Sr2NiF6 (space group P-3m1) was studied in r2SCAN meta-GGA, where its formation energy per atom equals -3.53 eV per atom.

Within r2SCAN meta-GGA, Cr3Ni2 (space group No. 123) (remark: doubtful) is found to have a formation energy per atom of 0.13 eV per atom.

Within DFT (PBEsol), CrRh6Y (space group No. 123) is found to have a formation energy per atom of -0.28 eV per atom.

Within optPBE-vdW, ordered NbS0.5Se0.5Te (space group No. 156) (ordering with P3m1 symmetry, 10% of pairs unlike) (remark: doubtful: it includes the strain energy of another functional's geometry) is found to have a formation energy per atom of -0.71 eV per atom.

CuFe3 (space group No. 63) was studied in r2SCAN+rVV10, where its formation energy per atom equals 0.12 eV per atom.

Ba4O3 (space group No. 166) was studied in DFT (PBEsol), where its formation energy per atom equals -2.24 eV per atom.

Within DFT (PBEsol), GePd (space group No. 216) is found to have a formation energy per atom of 0.04 eV per atom.

Within DFT (PBEsol), Ag2AsMn2S6 (space group No. 15) is found to have a formation energy per atom of -0.34 eV per atom.